Simulation summary

Task: estimate the r²SCAN result for Fe2Ir (space group I4/mmm).
Answer: E_hull (compound itself excluded from the hull) 10 meV atom⁻¹

Task: estimate the r²SCAN result for Zr5Os3C (zirconium osmium carbide) (space group No. 129).
Answer: E_hull (compound itself excluded from the hull) 25 meV atom⁻¹

Task: estimate the r2SCAN+rVV10 result for K2Zn3Te4 (space group P42/nnm).
Answer: E_hull (compound itself excluded from the hull) 36 meV atom⁻¹

Q: What does r2SCAN+U+rVV10 give for Br2Cl4MoTi (space group No. 5)?
A: The E_hull (compound itself excluded from the hull) is 18 meV atom⁻¹.

Task: estimate the r2SCAN+rVV10 result for Rb2KAuSe2 (space group R3m).
Answer: E_hull (compound itself excluded from the hull) 14 meV atom⁻¹

Task: estimate the r²SCAN result for intermetallic Mn2FePd6Zn (space group No. 119).
Answer: E_hull (compound itself excluded from the hull) 68 meV atom⁻¹ and D(EF) 0.41 per eV per atom

Q: What does r²SCAN give for NdTc2Si2 (neodymium technetium silicide) (space group No. 139)?
A: The E_hull (compound itself excluded from the hull) is 28 meV atom⁻¹ and the D(EF) is 0.82 per eV per atom.

Q: What does r²SCAN give for MnFeTaO6 (manganese iron tantalum oxide) (space group No. 113)?
A: The E_hull (compound itself excluded from the hull) is 29 meV atom⁻¹.

Task: estimate the r2SCAN+U result for LCO (space group No. 33).
Answer: E_hull (compound itself excluded from the hull) 152 meV atom⁻¹

Task: estimate the r²SCAN result for Cd2(CN2)F2 (space group P2/m).
Answer: E_hull (compound itself excluded from the hull) 47 meV atom⁻¹

Q: What does r²SCAN give for intermetallic GdFe4Ga2Al6 (space group No. 71)?
A: The E_hull (compound itself excluded from the hull) is 17 meV atom⁻¹ and the D(EF) is 0.50 per eV per atom.

Task: estimate the GGA-PBE result for Ho3Ta2B10 (holmium tantalum boride) (space group No. 12).
Answer: E_hull (compound itself excluded from the hull) 20 meV atom⁻¹

Task: estimate the r2SCAN+rVV10 result for Ca2ThS3 (calcium thorium sulfide) (space group No. 194).
Answer: E_hull (compound itself excluded from the hull) 51 meV atom⁻¹

Q: What does optB86b-vdW give for Br2Cl2OTe (space group No. 1)?
A: The E_hull (compound itself excluded from the hull) is 116 meV atom⁻¹.

Task: estimate the r²SCAN result for F2Na5O4V (space group No. 4).
Answer: E_hull (compound itself excluded from the hull) 37 meV atom⁻¹

Task: estimate the r²SCAN result for indium(I) chloride (space group No. 225).
Answer: E_hull (compound itself excluded from the hull) 75 meV atom⁻¹

Task: estimate the r2SCAN+U result for Li2MnVF6 (lithium manganese vanadium fluoride) (space group No. 146).
Answer: E_hull (compound itself excluded from the hull) 32 meV atom⁻¹

Q: What does r2SCAN+U+rVV10 give for MnI2 (space group Pnnm)?
A: The E_hull (compound itself excluded from the hull) is 57 meV atom⁻¹.

Task: estimate the r2SCAN+U result for manganese orthogermanate (space group No. 122).
Answer: E_hull (compound itself excluded from the hull) 6 meV atom⁻¹

Q: What does r2SCAN+U give for Ni7O8 (space group Fm-3m)?
A: The E_hull (compound itself excluded from the hull) is -15 meV atom⁻¹.

Task: estimate the r²SCAN result for TlInBr2 (thallium indium bromide) (space group No. 38).
Answer: E_hull (compound itself excluded from the hull) -2 meV atom⁻¹

Q: What does r²SCAN give for Ca3In2Te4 (calcium indium telluride) (space group No. 164)?
A: The E_hull (compound itself excluded from the hull) is 32 meV atom⁻¹.

Q: What does r²SCAN give for Al3BC (space group Pnma)?
A: The E_hull (compound itself excluded from the hull) is -76 meV atom⁻¹.

Task: estimate the r²SCAN result for Cs3CoS3 (cesium cobalt sulfide) (space group No. 15).
Answer: E_hull (compound itself excluded from the hull) 6 meV atom⁻¹

Q: What does r2SCAN+D4 give for Cl3F3S (space group No. 82)?
A: The E_hull (compound itself excluded from the hull) is 243 meV atom⁻¹.

Task: estimate the r2SCAN+rVV10 result for Cs8Co2Se6I3 (space group Cm).
Answer: E_hull (compound itself excluded from the hull) 79 meV atom⁻¹ and cohesive energy Ec 3.11 eV atom⁻¹

Task: estimate the r²SCAN result for K5Cu4O9 (space group Immm).
Answer: E_hull (compound itself excluded from the hull) 85 meV atom⁻¹

Q: What does r2SCAN+D4 give for PCl5 (space group Cmm2)?
A: The E_hull (compound itself excluded from the hull) is 23 meV atom⁻¹.

Task: estimate the r2SCAN+D4 result for Br2GeH6Si (space group No. 7).
Answer: E_hull (compound itself excluded from the hull) 50 meV atom⁻¹

Q: What does r2SCAN+rVV10 give for Sr2CuAlO4 (strontium copper aluminum oxide) (space group No. 123)?
A: The E_hull (compound itself excluded from the hull) is 32 meV atom⁻¹.

Q: What does r2SCAN+rVV10 give for CsRbK4P2 (cesium rubidium potassium phosphide) (space group No. 166)?
A: The E_hull (compound itself excluded from the hull) is 0 meV atom⁻¹.

Q: What does r²SCAN give for LiCaVO4 (space group I212121)?
A: The E_hull (compound itself excluded from the hull) is 24 meV atom⁻¹.